Relaxed structures from a DFT study of the reaction Al(CH3CH(CH2)CH3)3* → Al(CH3CH(CH2)CH3)2* + CH3CH(CH2)CH3* on Al-terminated θ-CuAl2(001) precovered with 5.5 I per nm²

They can include metastable forms and reference structures, such as a clean host or a free molecule. Learned potentials proposed many of the starting structures, and made any amorphous part.

A slab (Al80Cu30I10), relaxed in rev-vdW-DF2 with the first 60 atoms held:
120
Lattice="13.5152 0 0 0 13.5152 0 0 0 30" pbc="T T F"
Al 2.275 0.068 6
Al 5.474 0.428 6
Al 13.447 2.275 6
Al 3.131 2.635 6
Al 7.681 2.771 6
Al 10.88 3.131 6
Al 5.338 4.978 6
Al 8.537 5.338 6
Al 13.087 5.474 6
Al 2.771 5.834 6
Al 10.744 7.681 6
Al 0.428 8.041 6
Al 4.978 8.177 6
Al 8.177 8.537 6
Al 2.635 10.384 6
Al 5.834 10.744 6
Al 10.384 10.88 6
Al 0.068 11.24 6
Al 8.041 13.087 6
Al 11.24 13.447 6
Cu 0 0 7.218
Cu 9.461 1.352 7.218
Cu 5.406 2.703 7.218
Cu 1.352 4.055 7.218
Cu 10.812 5.406 7.218
Cu 6.758 6.758 7.218
Cu 2.703 8.109 7.218
Cu 12.164 9.461 7.218
Cu 8.109 10.812 7.218
Cu 4.055 12.164 7.218
Al 3.987 0.924 8.435
Al 7.186 1.284 8.435
Al 11.736 1.419 8.435
Al 1.419 1.779 8.435
Al 9.393 3.627 8.435
Al 12.591 3.987 8.435
Al 3.627 4.122 8.435
Al 6.826 4.482 8.435
Al 1.284 6.33 8.435
Al 4.482 6.69 8.435
Al 9.033 6.826 8.435
Al 12.232 7.186 8.435
Al 6.69 9.033 8.435
Al 9.889 9.393 8.435
Al 0.924 9.529 8.435
Al 4.122 9.889 8.435
Al 12.096 11.736 8.435
Al 1.779 12.096 8.435
Al 6.33 12.232 8.435
Al 9.529 12.591 8.435
Cu 0 0 9.653
Cu 9.461 1.352 9.653
Cu 5.406 2.703 9.653
Cu 1.352 4.055 9.653
Cu 10.812 5.406 9.653
Cu 6.758 6.758 9.653
Cu 2.703 8.109 9.653
Cu 12.164 9.461 9.653
Cu 8.109 10.812 9.653
Cu 4.055 12.164 9.653
Al 8.499 5.256 10.702
Al 13.118 5.548 10.695
Al 0.181 11.202 10.709
Al 7.919 13.125 10.739
Al 2.31 0.085 10.796
Al 3.16 2.629 10.8
Al 4.971 8.214 10.792
Al 10.409 10.929 10.805
Al 11.223 13.389 10.808
Al 5.421 0.448 10.919
Al 13.431 2.293 10.856
Al 7.651 2.731 10.918
Al 10.883 3.15 10.896
Al 5.322 4.988 10.859
Al 2.783 5.83 10.873
Al 10.727 7.658 10.889
Al 0.445 8.06 10.923
Al 8.185 8.523 10.857
Al 5.831 10.772 10.88
Al 2.709 10.351 10.957
Cu 1.383 4.021 12.05
Cu 6.73 6.783 12.041
Cu 0.027 0.015 12.108
Cu 9.46 1.362 12.114
Cu 10.799 5.396 12.144
Cu 12.164 9.428 12.106
Cu 8.095 10.807 12.099
Cu 5.413 2.723 12.218
Cu 2.685 8.092 12.23
Cu 4.095 12.152 12.225
Al 11.746 1.432 12.976
Al 1.666 1.714 12.98
Al 9.878 9.375 12.969
Al 6.515 9.068 13.054
Al 1.766 11.995 13.083
Al 9.279 12.66 13.11
Al 9.175 3.627 13.168
Al 3.571 4.129 13.211
Al 12.781 4.41 13.158
Al 8.825 6.362 13.179
Al 4.564 6.755 13.229
Al 12.374 7.147 13.162
Al 12.541 11.584 13.171
Al 7.198 1.252 13.312
Al 6.624 4.634 13.348
Al 1.419 6.195 13.316
Al 0.88 9.438 13.42
Al 6.372 12.177 13.396
Al 4.21 0.855 13.467
Al 4.022 9.881 13.47
I 12.344 2.754 15.286
I 9.171 8.075 15.262
I 10.931 12.142 15.281
I 8.199 2.326 15.653
I 2.174 5.102 15.684
I 5.885 5.804 15.713
I 13.183 8.353 15.667
I 3.212 10.079 15.936
I 6.914 11.52 15.877
I 4.113 1.056 16.032
